When an O atom (bonded to 3 Ga; 3.14 Å from the defect) at interstitial H (charge +1; as a hydroxyl; nearest metals Ga at 2.3 Å, Ga at 2.8 Å, Ga at 2.9 Å, Zn at 2.9 Å and Ga at 3.1 Å) in amorphous Ga-Zn-O with Ga:Zn = 5:1 is calculated with LAK on r2SCAN geometries (remark: such values missed their lab check; a learned potential made the glass), the electric quadrupole coupling constant C_Q of the O-17 nucleus is 4.94 MHz. We ran HSE06 on r2SCAN geometries on an O atom (bonded to 1 In, 1 Ga and 1 Zn; 2.36 Å from the defect) at interstitial H (charge -1; as a hydroxyl; nearest metals Ga at 2.5 Å, In at 2.6 Å, In at 2.7 Å, Zn at 2.8 Å and In at 2.8 Å) in amorphous mixed oxide of indium, gallium and zinc in the atomic proportions 3:1:1 (remark: such values missed their lab check; a learned potential made the glass; it may ionize in a larger cell; metals trap two of the electrons, and in HSE06 such forms are almost never as stable as charge +1) and found that its electric quadrupole coupling constant C_Q of the O-17 nucleus is 5.56 MHz. We ran HSE06 on r2SCAN geometries on an O atom (bonded to 1 In, 1 Ga and 1 Zn; 2.56 Å from the defect) at interstitial H (charge +1; as a hydroxyl; nearest metals Zn at 2.5 Å, Ga at 2.6 Å, In at 2.6 Å, In at 2.7 Å and In at 2.7 Å) in amorphous In-Ga-Zn oxide (In:Ga:Zn = 2:3:1) (remark: such values missed their lab check; a learned potential made the glass) and found that its electric quadrupole coupling constant C_Q of the O-17 nucleus is 5.45 MHz. When an O atom (bonded to 2 In and 2 Zn at 1.96 to 2.30 Å) in amorphous In-Zn-O with In:Zn = 1:3 (defect-free quenched configuration #5) is calculated with r2SCAN (remark: such values missed their lab check; a learned potential made the glass), the electric quadrupole coupling constant C_Q of the O-17 nucleus is -1.93 MHz and the EFG tensor asymmetry is 0.55. When an O atom (of a hydroxyl; neighbours Ga at 2.00 Å (which has 5 O), Ga at 2.14 Å (5 O), Zn at 2.15 Å (4 O); H at 0.976 Å; 0.98 Å from the defect) at interstitial H (charge -1; as a hydroxyl; nearest metals Ga at 2.5 Å, Zn at 2.6 Å, Ga at 2.7 Å, Zn at 2.7 Å and Zn at 2.9 Å) in amorphous Ga-Zn-O with Ga:Zn = 2:1 is calculated with HSE06 on r2SCAN geometries (remark: such values missed their lab check; a learned potential made the glass; metals trap two of the electrons; includes a lasting rearrangement of the glass), the electric quadrupole coupling constant C_Q of the O-17 nucleus is -5.79 MHz and the EFG tensor asymmetry is 0.46. We ran LAK on r2SCAN geometries on an O atom (neighbours Ga at 1.81 Å (which has 4 O), Zn at 1.94 Å (3 O), In at 2.09 Å (5 O); 2.86 Å from the defect) at an O vacancy (charge 0; the missing O was bonded to 1 Ga and 3 Zn; nearest metals Zn at 1.6 Å, Ga at 1.7 Å, Zn at 2.3 Å, Zn at 2.5 Å and In at 3.2 Å) in amorphous mixed oxide of indium, gallium and zinc in the atomic proportions 3:2:1 (remark: such values missed their lab check; a learned potential made the glass) and found that its electric quadrupole coupling constant C_Q of the O-17 nucleus is 4.36 MHz and its EFG tensor asymmetry is 0.40. We ran r2SCAN on an O atom (neighbours Ga at 1.93 Å (which has 4 O), Zn at 2.00 Å (4 O), Zn at 2.04 Å (4 O), Ga at 2.14 Å (4 O); 2.56 Å from the defect) at an O vacancy holding one H (charge +1; as H on metal; the missing O was bonded to 3 Ga; nearest metals Ga at 1.9 Å, Ga at 2.4 Å, Ga at 2.8 Å, Zn at 2.9 Å and Zn at 3.4 Å) in amorphous Ga-Zn-O with Ga:Zn = 1:1 (remark: such values missed their lab check; a learned potential made the glass) and found that its electric quadrupole coupling constant C_Q of the O-17 nucleus is 1.88 MHz and its EFG tensor asymmetry is 0.30. When an O atom (bonded to 1 In and 3 Zn; 3.28 Å from the defect) at an O vacancy holding one H (charge -1; as H on metal; the missing O was bonded to 1 In and 3 Zn; nearest metals In at 1.6 Å, Zn at 2.0 Å, Zn at 2.0 Å, Zn at 2.2 Å and Zn at 3.1 Å) in amorphous In-Ga-Zn oxide (In:Ga:Zn = 2:1:3) is calculated with LAK on r2SCAN geometries (remark: such values missed their lab check; a learned potential made the glass; it may ionize in a larger cell; metals trap two of the electrons, and in HSE06 such forms are almost never as stable as charge +1), the electric quadrupole coupling constant C_Q of the O-17 nucleus is 0.87 MHz. We ran r2SCAN on an O atom (bonded to 3 Ga; 3.86 Å from the defect) at an O vacancy with two H 3.9 and 4.1 Å away (charge 0; as two H on metals; the missing O was bonded to 3 Ga; the metals nearest to the vacant site are Ga at 2.1 Å, Ga at 2.1 Å, Ga at 2.8 Å, Ga at 2.9 Å and Ga at 2.9 Å) in amorphous In-Ga-O with In:Ga = 1:5 (remark: such values missed their lab check; a learned potential made the glass; includes a lasting rearrangement of the glass) and found that its electric quadrupole coupling constant C_Q of the O-17 nucleus is 5.12 MHz and its EFG tensor asymmetry is 0.09. We ran HSE06 on r2SCAN geometries on an O atom (bonded to 3 Ga at 1.86 to 2.07 Å) in amorphous In-Ga-O with In:Ga = 1:2 (defect-free quenched configuration #4) (remark: such values missed their lab check; a learned potential made the glass; the sign means little, as η is near 1) and found that its electric quadrupole coupling constant C_Q of the O-17 nucleus is 5.65 MHz. When an O atom (bonded to 1 Ga and 3 Zn; to 3 Zn without the defect; 2.57 Å from the defect) at an O vacancy with one H 2.8 Å away (charge -1; as H on metal; the missing O was bonded to 1 Ga and 2 Zn; the metals nearest to the vacant site are Zn at 1.5 Å, Ga at 1.6 Å, Zn at 1.9 Å, Zn at 3.2 Å and Zn at 3.5 Å) in amorphous Ga-Zn oxide (Ga:Zn = 1:5) is calculated with r2SCAN (remark: such values missed their lab check; a learned potential made the glass; metals trap two of the electrons, and in HSE06 such forms are almost never as stable as charge +1; the sign means little, as η is near 1), the electric quadrupole coupling constant C_Q of the O-17 nucleus is 2.35 MHz and the EFG tensor asymmetry is 0.93. We ran LAK on r2SCAN geometries on an O atom (bonded to 2 In and 1 Ga; 3.99 Å from the defect) at an O vacancy with one H 3.7 Å away (charge -1; as H on metal; the missing O was bonded to 1 In, 1 Ga and 2 Zn; the metals nearest to the vacant site are Ga at 1.2 Å, Ga at 1.7 Å, Ga at 2.8 Å, Zn at 3.0 Å and In at 3.3 Å) in melt-quenched amorphous InGaZnO4 (quench rate 3 K/ps) (remark: such values missed their lab check; a learned potential made the glass; it may ionize in a larger cell; metals trap two of the electrons, and in HSE06 such forms are almost never as stable as charge +1) and found that its electric quadrupole coupling constant C_Q of the O-17 nucleus is 4.35 MHz. When an O atom (bonded to 1 In and 2 Ga; 2.89 Å from the defect) at interstitial H (charge +1; as a hydroxyl; nearest metals Ga at 2.3 Å, Zn at 2.4 Å, Zn at 2.4 Å, Ga at 2.7 Å and Ga at 3.0 Å) in amorphous mixed oxide of indium, gallium and zinc in the atomic proportions 1:4:1 is calculated with r2SCAN (remark: such values missed their lab check; a learned potential made the glass; the sign means little, as η is near 1), the electric quadrupole coupling constant C_Q of the O-17 nucleus is -4.49 MHz and the EFG tensor asymmetry is 0.99. When an O atom (bonded to 2 In and 1 Ga; 3.24 Å from the defect) at two interstitial H from a split H2 (charge 0; as one H on metal and a hydroxyl; the metals nearest to either H are In at 1.8 Å, Ga at 2.6 Å, In at 2.7 Å, In at 2.7 Å and In at 2.8 Å) in amorphous In-Ga-O with In:Ga = 2:1 is calculated with HSE06 on r2SCAN geometries (remark: such values missed their lab check; a learned potential made the glass), the electric quadrupole coupling constant C_Q of the O-17 nucleus is 4.46 MHz. When an O atom (bonded to 1 In and 2 Ga at 1.81 to 2.14 Å) in amorphous In-Ga-O with In:Ga = 1:1 (defect-free quenched configuration #5) is calculated with HSE06 on r2SCAN geometries (remark: such values missed their lab check; a learned potential made the glass), the electric quadrupole coupling constant C_Q of the O-17 nucleus is 5.19 MHz. We ran LAK on r2SCAN geometries on an O atom (bonded to 1 In and 3 Zn; 3.95 Å from the defect) at an O vacancy holding two H (charge +2; as one H on metal and a hydroxyl; the missing O was bonded to 4 Zn; nearest metals Zn at 1.9 Å, Zn at 2.0 Å, Zn at 2.2 Å, Zn at 2.4 Å and Zn at 2.7 Å) in amorphous In-Zn-O with In:Zn = 1:5 (remark: such values missed their lab check; a learned potential made the glass) and found that its electric quadrupole coupling constant C_Q of the O-17 nucleus is 2.24 MHz. We ran LAK on r2SCAN geometries on an O atom (bonded to 2 In and 2 Zn; 2.55 Å from the defect) at an O vacancy (charge 0; the missing O was bonded to 4 In; nearest metals In at 1.4 Å, In at 2.0 Å, In at 2.4 Å, In at 2.8 Å and Zn at 3.7 Å) in amorphous In-Zn-O with In:Zn = 2:1 (remark: such values missed their lab check; a learned potential made the glass) and found that its electric quadrupole coupling constant C_Q of the O-17 nucleus is 2.64 MHz. When an O atom (bonded to 2 Ga and 1 Zn; 2.77 Å from the defect) at an O vacancy holding one H (charge -1; as H on metal; the missing O was bonded to 4 Zn; nearest metals Zn at 1.6 Å, Zn at 1.8 Å, Zn at 1.8 Å, Zn at 2.3 Å and Zn at 3.1 Å) in amorphous mixed oxide of indium, gallium and zinc in the atomic proportions 1:3:6 is calculated with r2SCAN (remark: such values missed their lab check; a learned potential made the glass; metals trap two of the electrons, and in HSE06 such forms are almost never as stable as charge +1), the electric quadrupole coupling constant C_Q of the O-17 nucleus is 5.48 MHz and the EFG tensor asymmetry is 0.59. When an O atom (bonded to 3 In and 1 Zn; 3.66 Å from the defect) at an O vacancy with one H 2.8 Å away (charge -1; as H on metal; the missing O was bonded to 2 In and 1 Zn; the metals nearest to the vacant site are In at 1.8 Å, Zn at 1.9 Å, In at 2.5 Å, Zn at 2.7 Å and In at 3.6 Å) in amorphous In-Zn oxide (In:Zn = 5:1) is calculated with LAK on r2SCAN geometries (remark: such values missed their lab check; a learned potential made the glass; it may ionize in a larger cell; metals trap two of the electrons, and in HSE06 such forms are almost never as stable as charge +1), the electric quadrupole coupling constant C_Q of the O-17 nucleus is 2.83 MHz.